Computed values

| Formula | Space group | Theory | Result |
|---|---|---|---|
| Cs2USeBr5 | I4mm | r2SCAN+U | Vzz at the Cs nucleus -2.22 ×10²¹ V/m²; ηQ(Cs) 0.10; magnitude of e²qQ/h at the Cs site 0.184 MHz; highest ν_NQR(Cs) 0.039 MHz; Vzz at the Se nucleus 0.95 ×10²¹ V/m²; ηQ(Se) 0.00 |
| Sr2CdUO6 | P21/c | DFT-r2SCAN | Vzz at the Sr nucleus -5.00 ×10²¹ V/m²; ηQ(Sr) 0.35; magnitude of e²qQ/h at the Sr site 36.8 MHz; highest ν_NQR(Sr) 6.08 MHz; Vzz at the Cd nucleus -1.67 ×10²¹ V/m²; ηQ(Cd) 0.63 |